Calculated properties

[DFT (PBE)] hexagonal Hf2Ni3Ge in P63/mmc: volume = 14.3 Å³ per atom